First-principles data

r2SCAN predicts that a substitutional fluorine impurity (F_O) in amorphous InGaZnO4 (at an O site originally bonded to Ga at 1.84 Å, Zn at 1.96 Å, In at 2.19 Å) (remark: a learned potential made the glass; not checked against measurements; one site in one model) has a Fermi level, counted upwards from the conduction band minimum, at which the ion takes two electrons and parts into a neutral O vacancy and a distant ion (charge +1) of 0.99 eV.
HSE06 gives a-InGaZnO (In:Ga:Zn = 2:1:2) with one O atom replaced by Cl (at an O site originally bonded to Ga at 1.94 Å, Zn at 1.98 Å, Zn at 1.99 Å, In at 2.22 Å) (remark: a learned potential made the glass; not checked against measurements; one site in one model) a Fermi level, counted upwards from the conduction band minimum, at which the ion takes two electrons and parts into a neutral O vacancy and a distant ion (charge +1) of 0.88 eV.